{"formula": "Ba2H2Se", "sg": "P-3m1, No. 164", "xc": "r2SCAN+rVV10", "NN Ba–H separation [Å]": 2.70, "NN Ba–Se separation [Å]": 3.27}
{"formula": "TlTaH2Cl8", "sg": "P-1", "xc": "r2SCAN+rVV10", "NN H–Cl separation [Å]": 1.31, "NN Ta–Cl separation [Å]": 2.35, "NN Tl–Cl separation [Å]": 3.15}
{"formula": "La2Ru2Ge2C", "sg": "C2/m, No. 12", "xc": "DFT-r2SCAN", "NN Ru–C separation [Å]": 1.88, "NN Ru–Ge separation [Å]": 2.47, "NN La–C separation [Å]": 2.80}
{"formula": "VRh4Zn3", "sg": "R-3m, No. 166", "xc": "DFT-r2SCAN", "NN V–Rh separation [Å]": 2.52, "NN Rh–Zn separation [Å]": 2.56}
{"formula": "Pd9Al2Te", "sg": "P4/mmm, No. 123", "xc": "DFT-r2SCAN", "NN Pd–Al separation [Å]": 2.70, "first-neighbor distance r(Pd–Pd) [Å]": 2.72, "NN Pd–Te separation [Å]": 2.79}
{"formula": "WMoTe2Se2", "sg": "P-6m2", "xc": "r2SCAN+rVV10", "NN Mo–Se separation [Å]": 2.55, "NN W–Te separation [Å]": 2.70}
{"formula": "Pd5Pt4Ga4", "sg": "I4/m", "xc": "DFT-r2SCAN", "NN Pt–Ga separation [Å]": 2.53, "NN Pd–Ga separation [Å]": 2.54}
{"formula": "AgOF2", "sg": "C2", "xc": "r2SCAN+rVV10", "first-neighbor distance r(O–O) [Å]": 1.21, "NN Ag–F separation [Å]": 2.09}
{"formula": "Pd14AuIn", "sg": "Amm2, No. 38", "xc": "DFT-r2SCAN", "first-neighbor distance r(Pd–Pd) [Å]": 2.77, "NN Pd–Au separation [Å]": 2.78, "NN Pd–In separation [Å]": 2.78}
{"formula": "LuGeO3Cl", "sg": "C2/m, No. 12", "xc": "DFT-r2SCAN", "NN Ge–O separation [Å]": 1.82, "NN Lu–O separation [Å]": 2.13, "NN Lu–Cl separation [Å]": 2.78}
{"formula": "BaCdSn2F8", "sg": "P2/m, No. 10", "xc": "r2SCAN+rVV10", "NN Cd–F separation [Å]": 2.10, "NN Sn–F separation [Å]": 2.13, "NN Ba–F separation [Å]": 2.58}
{"formula": "KTP-type KGeO(PO4)", "xc": "DFT-r2SCAN", "NN P–O separation [Å]": 1.53, "NN Ge–O separation [Å]": 1.80, "NN K–O separation [Å]": 2.63}
{"formula": "YTiSbO6", "sg": "P-31c", "xc": "DFT-r2SCAN", "NN Ti–O separation [Å]": 1.97, "NN Sb–O separation [Å]": 1.98, "NN Y–O separation [Å]": 2.31}
{"formula": "LaPd4In3", "sg": "R-3m, No. 166", "xc": "DFT-r2SCAN", "NN Pd–In separation [Å]": 2.70, "NN La–Pd separation [Å]": 3.18}
{"formula": "Cs2TlNiOF5", "sg": "I4mm, No. 107", "xc": "r2SCAN+U", "NN Tl–O separation [Å]": 1.97, "NN Ni–O separation [Å]": 1.99, "NN Ni–F separation [Å]": 2.01, "NN Tl–F separation [Å]": 2.06, "NN Cs–O separation [Å]": 3.11}
{"formula": "C23H32O6", "sg": "P1", "xc": "r2SCAN+rVV10", "NN H–O separation [Å]": 0.97, "NN C–H separation [Å]": 1.08, "NN C–O separation [Å]": 1.22, "first-neighbor distance r(C–C) [Å]": 1.35}